*NH3 → *NH2 + *H on Mo(110) predosed with oxygen to 8.0 atoms nm⁻², slab cell with a surface area of 1.12 nm² by rev-vdW-DF2 (remark: this method missed its lab check on clean surfaces' barriers) -> energy barrier for the surface reaction from the adsorbed initial state 0.97 eV, reverse activation energy relative to the separately adsorbed products 1.29 eV, ΔE_a,app (covered − clean), with gas-phase reference states 0.16 eV
bare W(110) surface, ordered monolayer of the thiol C11H22S (R-SH → RS* + ½ H2, R = undec-10-enyl), coverage 4.72 molecules nm⁻², 1 per surface cell by rev-vdW-DF2 (remark: this kind of calculation missed its lab check; such tilts were far too large) -> chain tilt θ_t away from the perpendicular to the surface 34 deg